First-principles data

With r²SCAN with HSE06's shift, we obtain for amorphous Nb66Si21Hf13 oxide (remark: a learned potential made the glass) a computed optical band gap E<sub>g</sub> from the Tauc plot of 4.277 eV and a refractive index at a wavelength of 633 nm of 1.989.